{"formula": "B4 ZnO", "case": "pair made of a Zn monovacancy and the H interstitial (V(Zn)–H(i)), charge -1, atom: O with 3 Zn at 1.90 Å, 2.1 Å from the defect", "xc": "r²SCAN", "ground-state Bader charge of O [e]": -1.25, "Bader charge difference Δq of O (defective minus pristine crystal) [e]": 0.02}
{"formula": "an isolated pair of neutral Li and Nb atoms", "case": "lowest electronic state found, relative to the separate atoms", "xc": "scalar-relativistic MP2", "remark": "not checked against measurements", "pair potential V(r) at r = 0.8 Å [eV]": 67.11, "pair potential V(r) at r = 0.9 Å [eV]": 42.99, "pair potential V(r) at r = 1 Å [eV]": 27.50, "pair potential V(r) at r = 1.1 Å [eV]": 17.61, "pair potential V(r) at r = 1.2 Å [eV]": 11.39, "pair potential V(r) at r = 1.3 Å [eV]": 7.554}
{"formula": "clean (110) surface of molybdenum", "case": "C atom (bonded to 2 H and 2 C; C-C 1.51 to 1.52 Å) of intact adsorbed BuNH2, coverage 0.89 per nm²", "xc": "RPBE ΔSCF on r²SCAN+rVV10 geometries", "remark": "not checked against measurements", "core-level C 1s binding-energy shift (relative to C bonded to 2 H and 2 C in gaseous BuNH2, 1.52 and 1.53 Å from its heavy neighbours, after adding the adsorbate-free surface's work function) [eV]": -0.88}
{"formula": "SiC", "sg": "P63mc", "case": "Al on Si's site at the threading edge (a-type) dislocation, 4H polytype, Burgers vector 1/3⟨11-20⟩, line along [0001], glide plane (1-100), lowest core structure found, one defect per 10.1 Å of line", "xc": "r²SCAN", "Al nearest-neighbour distance at the dislocation core (q = -1) [Å]": 1.97, "Löwdin charge on Al at the dislocation core in charge state -1 [e]": 0.71, "distance r from the core center, most stable site, charge state -1 [Å]": 0.9, "excess Voronoi cell volume in the defect-free core at its preferred segregation site (charge state -1) [%]": 36.3}
{"formula": "SiBrI3* on Si-terminated TiSi(210) (cell axes b < c < a)", "xc": "RPBE//rev-vdW-DF2", "remark": "the same calculation in rev-vdW-DF2 missed its lab check on binding energies; an adsorbate has partly split; some starts fell apart, so it may be short-lived", "ΔG_ads (harmonic approximation, 200 °C, 10 Pa) [eV]": 0.46, "ΔG_ads (harmonic approximation, 300 °C, 10 Pa) [eV]": 0.72, "ΔG_ads (harmonic approximation, 400 °C, 10 Pa) [eV]": 0.97}
{"formula": "gaseous SiH3I", "case": "from the crystal with space group P21/c, 4 formula units per primitive cell", "xc": "rev-vdW-DF2", "molecular dipole moment [D]": 1.12, "harmonic wavenumber of the lowest-frequency vibrational mode [cm-1]": 346, "average Si–I bond length [Å]": 2.460}
{"formula": "α-cristobalite SiO2(101) with 4.9 single silanols per nm²", "case": "band of the O-H stretch of weakly hydrogen-bonded OH bonded to Si (the lower in wavenumber of 2 such; one mode per cell) at the reacting site after the step O-H* + HfCl4 → O-HfCl3* + HCl, 1.6 nm² cell", "xc": "r²SCAN+rVV10", "remark": "not checked against measurements; the product may have lower forms", "infrared band strength per cell for out-of-plane polarisation [km/mol]": 110}
{"formula": "Si(111) surface with each topmost Si atom bonded to one H atom", "case": "etch step (*Si)SiHCl2 → *SiH + SiCl2(g) (SiCl2 leaving), 1.15 nm² cell", "xc": "HSE06-D3(BJ)//r²SCAN+rVV10 with a CCSD(T) cluster correction", "remark": "r2SCAN+rVV10 missed its lab check on desorption", "ΔE for the reaction giving separated products [eV]": 1.98, "E_des of the gaseous product [eV]": 0.36}
{"formula": "amorphous In-Ga-Zn oxide (In:Ga:Zn = 2:2:1)", "case": "H atom (neighbours Zn at 1.68 Å (which has 4 O), Ga at 1.69 Å (4 O); nearest O at 2.56 and 2.56 Å) at interstitial H (charge -1; as H on metal; nearest metals Zn at 1.7 Å, Ga at 1.7 Å, Ga at 3.1 Å, Ga at 3.4 Å and Zn at 3.5 Å)", "xc": "HSE06 on r²SCAN geometries", "remark": "such values missed their lab check, which had only other elements; a learned potential made the glass; usually not the lowest form at this charge", "²H quadrupole coupling C_Q (eQV_zz/h) [MHz]": 0.064, "asymmetry parameter η of the electric field gradient tensor": 0.52}
{"formula": "the second intermediate in the aqueous oxidation of the Si-Si bond of SiH2(OH)-SiH2PH2 (a cluster model of phosphorus-doped silicon) by H2O2", "case": "3 further explicit waters, etchant at 1 mol/L, multistep oxidation; at this point: adduct", "xc": "B3LYP-D4/C-PCM", "Si-Si bond distance (bond to the leaving group) [Å]": 2.348}
{"formula": "oxidative addition Co(CH2CHCH2)(CO)2(g) + NH3(g) → CoH(CH2CHCH2)(NH2)(CO)2(g)", "xc": "r²SCAN-D4//ωB97X-D3(BJ)", "remark": "the same calculation in ωB97M-V missed its lab check on activation energies", "ΔH‡(298 K) relative to separated reactants on the singlet surface [kJ mol⁻¹]": 125.5}
{"formula": "SiGe:N (F-43m, N_N = 7.3×10²⁰ cm⁻³, 3.12% of Ge sites)", "case": "ordered alloy, periodic array of neutral dopants, at the undoped r2SCAN lattice, site symmetry 3m, no spin-orbit coupling", "xc": "TASK on r²SCAN geometries", "remark": "not checked against measurements; one dopant per cell can't show mixed charge states", "host-band free-carrier count per dopant": 0.00}
{"formula": "perovskite compound YAlO3", "case": "stress-free, space group Pnma, pseudocubic axes a ≤ b ≤ c", "xc": "LDA", "remark": "the same calculation in PBEsol on the r2SCAN+rVV10 structure missed its lab check", "optical dielectric constant along the a axis": 4.05, "high-frequency dielectric constant along b": 4.18, "clamped-ion dielectric constant in the c direction": 4.18}
{"formula": "hydroxylated α-Al2O3(0001) slab bearing 15.3 bridging OH per square nanometer of surface", "case": "band of the O-H stretch of hydrogen-bonded OH bonded to two Al (the lower in wavenumber of 2 such; one mode per cell) at the reacting site after the step O-H* + SiMe3(NMe2) → O-SiMe3* + HNMe2, 1.4 nm² cell", "xc": "rev-vdW-DF2", "remark": "not checked against measurements; the product may have lower forms", "infrared band strength per cell for out-of-plane polarisation [km/mol]": 0.1}
{"formula": "bare ruthenium(0001)", "case": "reaction Ru(tmm)(CO)3 → Ru(tmm)(CO)2* + CO* (Ru(tmm)(CO)3 = tricarbonyl(trimethylenemethane)ruthenium) at a full inhibitor layer of isopropanol (bound by iPrOH → C3H7O* + ½ H2; 3.8 per nm²), 1.57 nm² cell, gas at 10 Pa", "xc": "transition-state theory on rev-vdW-DF2//r²SCAN+rVV10", "remark": "not checked against measurements; from a constrained structure, not a true saddle; the inhibitors move aside, over an unknown barrier; the rate leaves out the wait in a deeper state, so may be far too fast; the top may be a constrained point on the way into the layer; with estimated vibrations", "log10(k/s⁻¹) from the adsorbed state at 250 °C": -0.2}
{"formula": "w-Al0.75Sc0.25N:Y with Y at 4.17% of cation sites", "case": "stress-free, one quasi-random Al34Sc12Y2N48 cell, uniform polarization reversal through the layered hexagonal structure", "xc": "r²SCAN+rVV10", "remark": "not checked against measurements", "switching barrier Eb [meV per formula unit]": 130.9, "energy of the polarization-reversed state with respect to the starting state, for a fixed dopant arrangement [meV per formula unit]": 7.6}
{"formula": "the gas-phase dissociation CHF2CF2CH2F → CHF2CF2CH2 + F", "case": "parent molecule: 1,1,2,2,3-pentafluoropropane", "xc": "ωB97M-V//ωB97X-D3(BJ)", "remark": "not checked against measurements", "BDE at 0 K [eV]": 4.70}
{"formula": "Pt7Li", "sg": "Fm-3m, cubic", "case": "(110) top surface, current in that plane and perpendicular to [1-10], single crystal with fully diffuse surfaces", "xc": "r²SCAN + a Boltzmann size-effect model", "remark": "not checked against measurements; its bulk resistivity comes from a calculation that missed its lab check", "line resistivity at 295 K (5 nm CD, aspect ratio 1) [micro-ohm cm]": 24.8, "line resistivity at 295 K (10 nm CD, aspect ratio 1) [micro-ohm cm]": 17.9, "line resistivity at 295 K (20 nm CD, aspect ratio 1) [micro-ohm cm]": 14.4}
{"formula": "amorphous In-Ga-Zn oxide (In:Ga:Zn = 1:3:6)", "case": "O atom (bonded to 2 In and 2 Zn at 2.01 to 2.25 Å), defect-free, quenched sample 4", "xc": "LAK on r²SCAN geometries", "remark": "such values missed their lab check; a learned potential made the glass", "electric quadrupole coupling constant C_Q of the O-17 nucleus [MHz]": -1.44}
{"formula": "free-standing (101) slab of tetragonal (P42/nmc) ZrO2 with 5 cation layers", "case": "indexed on a 3.6 × 3.6 × 5.2 Å cell, 2×1 cell, bare", "xc": "one-shot HSE06 on r²SCAN+rVV10 orbitals and geometries", "remark": "not checked against measurements; the k-mesh can miss a band edge", "ionization energy averaged over both surfaces [eV]": 7.89, "mean of the top- and bottom-surface EAs [eV]": 2.43, "calculated band gap Eg (counting any surface states) [eV]": 5.46}
{"formula": "NiSi", "sg": "Pnma, orthorhombic", "case": "Mo atom occupying a Ni lattice site (MoNi)", "xc": "RPBE + defect scattering theory", "remark": "not checked against measurements", "direction-averaged residual resistivity per atomic percent in the dilute limit [μΩ cm per at.%]": 24.7}
{"formula": "N_O in a-InGaZnO4", "case": "charge +1, as N bonded to an O, with O bonded to Ga at 1.89 Å, In at 2.17 Å, and N bonded to Ga at 1.94 Å, In at 2.22 Å, In at 2.31 Å", "xc": "r²SCAN", "remark": "a learned potential made the glass", "r(O–N) [Å]": 1.557, "highest harmonic LVM wavenumber of the defect in a rigid host [cm-1]": 765, "Bader charge on that O atom [e]": -0.89, "Bader charge on that N atom [e]": -0.87}
{"formula": "3L WS2/MoS2/WS2 (AbA BcB CaC, bottom → top)", "case": "sites lettered from the bottom, anions in capitals, strained to a common lattice", "xc": "rev-vdW-DF2", "remark": "not checked against measurements", "unit cell length a [Å]": 3.168, "Eb per interface [meV/Å²]": 22.58, "potential step ΔV (upper minus lower vacuum) [mV]": -124.5, "out-of-plane 2D polarization (positive upward) [pC/m]": -1.102}
{"formula": "clean TiN(100)", "case": "C atom (bonded to 2 O and C, and to N of the surface) of intact adsorbed CF3COOH, coverage 0.86 per nm²", "xc": "r²SCAN ΔSCF on r²SCAN+rVV10 geometries", "remark": "not checked against measurements; at best metastable, as a reacted form is lower", "work-function-corrected C 1s BE shift (adsorbate-free surface Φ added) relative to C bonded to 2 O and C in gas-phase CF3COOH [eV]": -4.27, "initial-state term of ΔEB(C 1s) relative to C bonded to 2 O and C in gaseous CF3COOH (adsorbate-free work function φ added to the surface EB) [eV]": -0.94, "core-hole screening contribution to the C 1s XPS shift from C coordinated to 2 O and C in CF3COOH vapor with the pre-adsorption surface work function added [eV]": -3.33}
{"formula": "cubic Y2O3", "sg": "Ia-3", "case": "vacancy of Y, charge -2, spin 1/2, on the Y site with 6 O at a mean 2.28 Å, about C1 symmetry, nucleus: Y with 6 O at 2.20 to 2.37 Å, 2.29 Å from the atom with the most spin", "xc": "r²SCAN on HSE06 geometries", "remark": "this charge is never the stable one", "site spin magnetisation (Voronoi-cell integration) [electrons]": -0.011}
{"formula": "N(CH3)3(a) → CH3N(CH2)CH3(a) + H(a) on the Rh(111) facet", "xc": "RPBE//rev-vdW-DF2", "remark": "not checked against measurements", "reaction energy with each species adsorbed separately [eV]": -0.01}
{"formula": "the aqueous cleavage of the Si-Cl bond of SiH(SiH3)2-Cl (a cluster model of silicon after a halogen's etch) by water", "case": "3 further explicit waters, in pure water, associative path", "xc": "B3LYP-D4/C-PCM", "remark": "this method missed its lab check; rough, as its top isn't a saddle", "Gibbs free energy rise ΔG (25 °C, between the two barrier-defining points of ωB97M-V) [kJ mol⁻¹]": 33.3}
{"formula": "wurtzite AlN", "case": "Ni interstitial (Ni(i))", "xc": "G₀W₀@r²SCAN + r²SCAN relaxation energies", "remark": "a lower state may be missing; less sure for a partly filled d or f shell; a charge may not be stable; the host's gap may be too narrow; not converged with the cell's size; not checked against measurements", "(−2/0) CTL above the VBM [eV]": 5.91}
{"formula": "the Σ17 (410)[001] symmetric tilt grain boundary in rock-salt HfN", "xc": "r²SCAN", "remark": "not checked against measurements", "grain boundary formation energy [J m-2]": 2.002, "Vxs/A [Å]": 0.83}
{"formula": "wurtzite Al0.67Sc0.33N with C on 2.08% of the anion sites and O on 2.08% of the anion sites", "case": "stress-free, one quasi-random Al32Sc16CN46O cell", "xc": "PBEsol", "remark": "the same calculation in r2SCAN+rVV10 missed its lab check", "basal-plane high-frequency permittivity ε∞,11, 3 ∥ c": 5.43, "electronic dielectric constant along [0001]": 5.82}
{"formula": "D022 Al3Hf(112) with one adsorbed C atom per cell", "case": "116 Å² surface cell", "xc": "PBEsol + Boltzmann transport", "remark": "the same calculation in r2SCAN missed its lab check on pure metals", "non-specularity 1 − p of electron scattering (0 if specular)": 0.905, "direction-averaged (ρ − ρ_bulk)·d per surface of a thick film [μΩ cm nm]": 23.93, "excess resistivity × film thickness per surface, thick-film limit, for current flow along [11-1] [μΩ cm nm]": 30.32, "excess resistivity × film thickness per surface, thick-film limit, for current flow along [1-10] [μΩ cm nm]": 17.57, "diffuse scattering cross section per defect [Å²]": 22.3, "Δ(ρt)/nd with nd in nm⁻² (clean surface as reference) [μΩ cm nm]": 5.89}
{"formula": "SiF* + * → F* + Si* on Si-terminated tetragonal MoSi2(112), with * a surface site", "xc": "r²SCAN+rVV10//rev-vdW-DF2", "remark": "the same calculation in rev-vdW-DF2 missed its lab check; the surface itself rearranges", "barrier height from the adsorbed reactant to the transition state [eV]": 0.89}